Simulation summary

| Crystal | Symmetry | Functional | Result |
|---|---|---|---|
| Sr2Cu6Zn3 | R-3c | r²SCAN | Im ε_inter at ħω = 3 eV 7.3; Im ε_inter at ħω = 5 eV 3.8 |
| ScNiSi | Pnma | r²SCAN | Im ε_inter at ħω = 0.5 eV 56; Im ε_inter at ħω = 0.75 eV 25; Im ε_inter at ħω = 1 eV 22; Im ε_inter at ħω = 1.25 eV 21; Im ε_inter at ħω = 1.5 eV 16; Im ε_inter at ħω = 2 eV 19 |
| ScZrInGa | P4mm | r²SCAN | Im ε_inter at ħω = 3 eV 16; Im ε_inter at ħω = 5 eV 11 |
| MgAu5Ge | P4/mmm | r²SCAN | Im ε_inter at ħω = 0.5 eV 70; Im ε_inter at ħω = 0.75 eV 50; Im ε_inter at ħω = 1 eV 37; Im ε_inter at ħω = 1.25 eV 18; Im ε_inter at ħω = 1.5 eV 13; Im ε_inter at ħω = 2 eV 10 |
| Ra3Mg2Sb4 | C2/m | r2SCAN+rVV10 | Im ε_inter at ħω = 0.5 eV 0.88; Im ε_inter at ħω = 0.75 eV 0.77; Im ε_inter at ħω = 1 eV 0.94; Im ε_inter at ħω = 1.25 eV 1.2; Im ε_inter at ħω = 1.5 eV 1.9; Im ε_inter at ħω = 2 eV 4.3 |
| Y5SnBi4 | I4/m | r2SCAN+rVV10 | Im ε_inter at ħω = 0.5 eV 25; Im ε_inter at ħω = 0.75 eV 22; Im ε_inter at ħω = 1 eV 17; Im ε_inter at ħω = 1.25 eV 14; Im ε_inter at ħω = 1.5 eV 11; Im ε_inter at ħω = 2 eV 9.1 |
| Pd9ZnAl2 | P4/mmm | r²SCAN | Im ε_inter at ħω = 3 eV 11; Im ε_inter at ħω = 5 eV 5.8 |
| Li2AuIn | F-43m | r²SCAN | Im ε_inter at ħω = 0.5 eV 15; Im ε_inter at ħω = 0.75 eV 34; Im ε_inter at ħω = 1 eV 28; Im ε_inter at ħω = 1.25 eV 11; Im ε_inter at ħω = 1.5 eV 5.7; Im ε_inter at ħω = 2 eV 2.3 |
| CaMgNi | Pnma | r²SCAN | Im ε_inter at ħω = 0.5 eV 65; Im ε_inter at ħω = 0.75 eV 46; Im ε_inter at ħω = 1 eV 37; Im ε_inter at ħω = 1.25 eV 28; Im ε_inter at ħω = 1.5 eV 25; Im ε_inter at ħω = 2 eV 18 |
| TiMo7 | R-3m | r²SCAN | Im ε_inter at ħω = 3 eV 23; Im ε_inter at ħω = 5 eV 18 |
| CeNiSi | I41md | r²SCAN | Im ε_inter at ħω = 0.5 eV 47; Im ε_inter at ħω = 0.75 eV 49; Im ε_inter at ħω = 1 eV 39; Im ε_inter at ħω = 1.25 eV 34; Im ε_inter at ħω = 1.5 eV 28; Im ε_inter at ħω = 2 eV 22 |
| Y3Sc2In3 | Immm | r²SCAN | Im ε_inter at ħω = 0.5 eV 26; Im ε_inter at ħω = 0.75 eV 31; Im ε_inter at ħω = 1 eV 34; Im ε_inter at ħω = 1.25 eV 27; Im ε_inter at ħω = 1.5 eV 25; Im ε_inter at ħω = 2 eV 22 |